Compound	System	Theory	Remark	d_min(B-Ir) at the B solute [Å]	d_min(B-Ta) at the B solute [Å]	B solute charge from Bader analysis [e]	B solute Voronoi volume [Å³]
interfacial B in the Ir(111)/bcc-Ta(110) coincidence-lattice supercell	most stable site, one solute atom per 0.77 nm², matched at 6:5 surface cells, rotated by 19.5°, Ta strained by 0.8% and -1.3%	r2SCAN	an idealized interface, with no sites tried inside the Ta	2.00	2.21	-0.31	10.2